- VRh2Ge (space group I4/mmm): r2SCAN meta-GGA rhodium electric field gradient (Vzz) 2.53 ×10²¹ V/m², quadrupole asymmetry parameter for rhodium 0.09, vanadium electric field gradient (Vzz) -4.12 ×10²¹ V/m², quadrupole asymmetry parameter for vanadium 0.12, absolute value of eQV_zz/h at the vanadium nucleus 5.18 MHz, frequency of the uppermost V NQR line 1.11 MHz